DFT results

Task: estimate the r²SCAN result for Cd on Ti's site in TiTaN2 (I41/amd) (an ordered alloy) (remark: not checked against measurements).
Answer: solution energy (against bulk Cd and bulk Ti) 5.12 eV

Task: estimate the LAK ΔSCF on r2SCAN geometries result for a Ga atom (with a share of the trapped electrons; neighbours O at 1.85, 1.86 and 1.90 Å; nearest metal Ga at 2.39 Å; 3.2 Å from the defect) at interstitial H (charge -1; as a hydroxyl; nearest metals Ga at 2.5 Å, Ga at 2.5 Å, Ga at 2.5 Å, Zn at 2.6 Å and Ga at 3.2 Å) in amorphous ternary oxide containing gallium and zinc in a mole ratio of 5 to 1 (remark: not checked against measurements; a learned potential made the glass; metals trap two of the electrons; without the cell's charged background, about 0.2 eV higher per unit of positive charge).
Answer: core-level Ga 2p binding-energy shift (relative to its element's mean in the defect-free film) -0.85 eV

Task: estimate the transition-state theory on r2SCAN+rVV10 result for the reaction N-SiHCl2* + NH2 → N-SiCl2* + NH3 (hydrogen abstraction by a radical; following N-H* + SiHCl3 → N-SiHCl2* + HCl; the grafted Si is bonded to one NH of the surface) on β-Si3N4(0001) with 6.0 NH2 and 6.0 NH per nm² (1.50 nm² cell) (remark: not checked against measurements).
Answer: log10 of the rate of crossing the barrier in s⁻¹ (from the gas at 1 Torr, per free site, 100 °C) 4.9, log10 of the rate of crossing the barrier in s⁻¹ (from the gas at 1 Torr, per free site, 200 °C) 4.5, log10 of the rate of crossing the barrier in s⁻¹ (from the gas at 1 Torr, per free site, 300 °C) 4.4, log10 of the rate of crossing the barrier in s⁻¹ (from the gas at 1 Torr, per free site, 400 °C) 4.2, log10 of the rate constant of crossing the barrier in s⁻¹ (from the adsorbed state, 100 °C) 10.8 and log10 of the rate constant of crossing the barrier in s⁻¹ (from the adsorbed state, 200 °C) 11.0

Task: estimate the GGA-PBEsol result for randomly placed Re atoms on Ta sites in Ta (Im-3m) (12.0 per 100 lattice sites).
Answer: density of states at the Fermi level 1.0 states/(eV atom)